Computed values

r2SCAN meta-GGA run on wurtzite zinc oxide [P6_3mc], substitutional Sn on the Zn site adjacent to substitutional Al on the Zn site (Sn_Zn–Al_Zn), charge state +1, Cs symmetry (remark: the structure may be metastable in r2SCAN) finished: mean Al–O distance (defect Al to 4 O neighbours) = 1.781 Å, total spin moment m_spin = 0 μ_B